Calculated properties

According to DD-RSH-CAM, As on S's site in stibnite Sb2S3 (space group Pnma) (on the 4c site with 3 Sb neighbours at a mean 2.72 Å) has a nearest-neighbor As-S distance (charge state +5) of 2.24 angstrom, an off-center displacement of As (charge state +5) of 2.22 angstrom, a nearest-neighbor As-Sb distance (charge state -1) of 2.62 angstrom and an off-center displacement of As (charge state -1) of 0.20 angstrom.